When C on O's site next to C on O's site in monoclinic ZrO2 (space group P21/c) (charge -1, spin 1/2, on the O site with 4 Zr at a mean 2.21 Å and the O site with 3 Zr at a mean 2.09 Å, about C1 symmetry, nucleus: Zr with 6 O at 2.08 to 2.29 Å and 1 C at 2.38 Å, 3.72 Å from the atom with the most spin) is calculated with PBEsol on HSE06 geometries (remark: not checked against measurements; this charge is never the stable one), the quadrupole coupling eQVzz/h of ⁹¹Zr is -32.3 MHz.
When C on O's site next to Si on Hf's site in HfZrO4 (space group Pc) (polar orthorhombic phase, Hf and Zr in alternate (001) planes, charge -1, spin 1/2, on the O site with 2 Hf and 2 Zr at a mean 2.19 Å, about C1 symmetry, nucleus: Zr with 6 O at 2.04 to 2.28 Å and 1 C at 2.33 Å, 2.33 Å from the atom with the most spin) is calculated with r²SCAN on HSE06 geometries (remark: this charge is never the stable one), the quadrupole coupling eQVzz/h of ⁹¹Zr is -18.1 MHz and the net spin on the atom (in its Voronoi cell) is 0.054 electrons.